DFT results

M11-L gives Pt3Se4S4 in R3 a DOS within ~0.4 eV of E_F of 0.498 states/eV per atom.
GGA-PBEsol predicts that AlGa4P2As3 in R3m (+3% biaxial strain in the (0001) plane) has a mean atomic volume of 22.7 Å^3/atom.
WC predicts that RhHfP in P-62m (remark: doubtful: it includes the strain energy of another functional's geometry) has an E_f of -1.22 eV per atom.
r²SCAN predicts that Cd3MgSeTe3 in Pmm2 (+1% uniaxial strain along [010]) has a maximum first-shell bond length around cadmium of 2.834 angstrom and an average transverse strain of -0.362 %.
r²SCAN predicts that Ga2ZnV in P4/mmm has a DOS within ~0.2 eV of E_F of 0.508 states/eV per atom, an average v_F of 4.385 10⁵ m/s, a spin polarisation near the Fermi level of 43.83 %, a largest local spin magnetic moment μ_spin of 1.267 μB, a ħω_p (directional average) of 5.184 eV and a bare in-plane plasma frequency ω_p,ab of 5.019 eV.
vdW-DF-cx predicts that Au2RbCs3As2 in Pm has a conduction-band effective mass of 0.43 m_0.
AM05 predicts that ringwoodite (Mg2SiO4) (-3.6% biaxial strain in the (001) plane) has a lowest zone-center optical phonon frequency (negative if imaginary) of 191.0 cm⁻¹, a mean electronic dielectric constant ε_∞ of 3.015, a zero-frequency electronic refractive index (directional average) of 1.736 and a n_e − n_o of 0.028. In experiments on unstrained Mg2SiO4 (forsterite), the refractive index is 1.67 (at 589 nm, single value for birefringent crystal). In experiments on unstrained Mg2SiO4 (forsterite, Pnma), the size of the birefringence is 0.035 (at 589 nm).
r²SCAN predicts that Fe3GaGe2 in Cmmm has a unit-cell parameter a of 4.991 angstrom, a length of lattice vector b of 8.642 angstrom, a cell length c of 4.056 angstrom, a theoretical density of 7.262 g/cm3, a mean nearest-neighbour distance of 2.489 angstrom and a mean interatomic distance between gallium and its 6 nearest neighbouring atoms of 2.495 angstrom.